Computed values

BaGaUO5 in C2/c | r2SCAN+U | net magnetic moment 0.00 μB per atom
MnNiAs4 in P2/m | r²SCAN | net magnetic moment 0.00 μB per atom
Gd(SO4)F in Pnma | r²SCAN | net magnetic moment 0.00 μB per atom
U3NiRu2Al3 in P-62m | r²SCAN | net magnetic moment 0.00 μB per atom
W3O8 in P2/c | r2SCAN+U | net magnetic moment 0.00 μB per atom
NpTa2N4 in Cmcm | r²SCAN | net magnetic moment 0.00 μB per atom
Pb2IrO6 in Pnnm | r²SCAN | net magnetic moment 0.00 μB per atom
EuCO2Cl in C2/m | r²SCAN | net magnetic moment 1.40 μB per atom
Ca2Ni4Ga3Si in P-4m2 | r²SCAN | net magnetic moment 0.04 μB per atom
VTeS2 in P2/m | r2SCAN+rVV10 | net magnetic moment 0.20 μB per atom
Mn2Pd8Sn in C2/m | r²SCAN | net magnetic moment 0.00 μB per atom
Nb3CrFe8 in R3m | r²SCAN | net magnetic moment 1.62 μB per atom
Li2CaMnCl8 in P-1 | r2SCAN+U+rVV10 | net magnetic moment 0.25 μB per atom
KSrVCl6 in P-31c | r2SCAN+U+rVV10 | net magnetic moment 0.22 μB per atom
CaNpCl6 in C2/m | r2SCAN+rVV10 | net magnetic moment 0.00 μB per atom
K2Pa2PuTe6 in C2/m | r2SCAN+rVV10 | net magnetic moment 0.73 μB per atom